Calculated properties

| formula | space group | system | method | remark | density of states within about 0.4 eV of the Fermi energy [states/eV per atom] |
|---|---|---|---|---|---|
| D022 Pd3Ta | I4/mmm, #139 | - | r2SCAN+D3(BJ) | - | 0.367 |
| Ni6HfSi4 | P-6m2, #187 | neutral Ni vacancy (12-fold site), 33 atoms per supercell | r2SCAN+rVV10 | doubtful: the average over energy may be far from the value at the Fermi level itself, and can even change the other way | 0.451 |
| TiW2Si2C5 | P3m1, #156 | Al at the Si position (site 2 of 2), 1-in-8 replacement | r²SCAN | - | 0.351 |
| V2NbZrGe2 | P4mm, #99 | Hf at the Nb position, 1-in-4 replacement | r²SCAN | - | 0.458 |